Calculated properties

When Pb3S2Se (I4/mmm) (+0.5% biaxial strain in the (001) plane) is calculated with DFT-PBEsol, the (001) out-of-plane strain is -0.099 %.
When CdZnO2 (P-4m2) (+2.4% biaxial strain in the (001) plane) is calculated with DFT-PBEsol, the (001) out-of-plane strain is -3.899 %.
We ran DFT-PBE on HfO9Sr3Ti2 (P4/mmm, No. 123) (+0.75% (001) biaxial strain) and found that its (001) out-of-plane strain is -0.390 %.
When Ge2N4Si (I-42d, No. 122) (+1% (001) biaxial strain) is calculated with DFT-PBEsol, the (001) out-of-plane strain is -1.093 %.